[r2SCAN] TlAlI₄ in P2₁/c, monoclinic: lattice constant a = 8.176 Å, lattice constant b = 8.076 Å, lattice constant c = 16.30 Å
[r2SCAN] ordered Ga₀.₂₅Al₀.₇₅As₀.₆₂₅Sb₀.₃₇₅ in Cm, monoclinic, neutral antimony-on-arsenic antisite defect (Sb_As) (site 4 of 5), 48-atom cell, from the pure elements: formation energy = 0.67 eV
[HSE06] Ti2ZnAl3 in Cmmm: density of states within about 0.2 eV of the Fermi level = 0.329 states/eV per atom
[GAM] (0 1 0)-oriented Ti₂TaRu₃ surface in Cmmm, orthorhombic, 6.5 Å film: density of states within about 0.2 eV of the Fermi level = 0.873 states/eV per atom
[HISS+SOC] AgIn2AsSe2 in I-4m2, (100) surface, 10.7 Å film: computed smallest direct gap = 0.433 eV
[r2SCAN] (112̄0)-oriented hexagonal perovskite cesium vanadium trichloride surface, 14.4 Å film (remark: not the ground state): largest spin moment on one atom = 2.614 μB
[TM] (1 0 0)-oriented ordered SnS₀.₂Se₀.₈ surface in I4/mmm, tetragonal, 8.4 Å film: computed band gap = 0.77 eV
[vdW-DF2] (0 1 0)-oriented ordered TlCl₀.₆Br₀.₄ surface in C2/m, monoclinic, 4.4 Å film (remark: doubtful: it includes the strain energy of another functional's geometry): surface energy = 0.18 J/m²